DFT results

## Co7 Ni9 in No. 221
r2SCAN results
wavelength (dip in reflectance): 620 nm
reflectance (dip in reflectance): 58 %

## Au1 Ba1 Ca1 Te3 in No. 63
r²SCAN+rVV10 results
wavelength (dip in reflectance): 680 nm
reflectance (dip in reflectance): 12 %

## Ba2PdCuSn4 in Amm2
r2SCAN results
wavelength (dip in reflectance): 440 nm
reflectance (dip in reflectance): 41 %

## Br3 Cu1 in No. 2
r²SCAN+rVV10 results
wavelength (dip in reflectance): 540 nm
reflectance (dip in reflectance): 29 %

## Eu4As2O in I4/mmm
r²SCAN+rVV10 results
wavelength (dip in reflectance): 700 nm
reflectance (dip in reflectance): 23 %

## Y2N in P-3m1
r²SCAN+rVV10 results
wavelength (dip in reflectance): 570 nm
reflectance (dip in reflectance): 22 %

## Ce1 Ga3 Pd2 in No. 191
r2SCAN results
wavelength (dip in reflectance): 420 nm
reflectance (dip in reflectance): 38 %

## half-Heusler MgPdSb in No. 216
r2SCAN results
wavelength (dip in reflectance): 560 nm
reflectance (dip in reflectance): 4 %

## Ga1 In1 in No. 12
r2SCAN results
wavelength (dip in reflectance): 700 nm
reflectance (dip in reflectance): 78 %

## Y5Cu4Au in P4/mmm
r2SCAN results
wavelength (dip in reflectance): 410 nm
reflectance (dip in reflectance): 29 %

## Ni2 P2 Y1 Zr1 in No. 194
r2SCAN results
wavelength (dip in reflectance): 550 nm
reflectance (dip in reflectance): 35 %

## Ba2MgGa3Ge4 in P-4m2
r2SCAN results
wavelength (dip in reflectance): 700 nm
reflectance (dip in reflectance): 49 %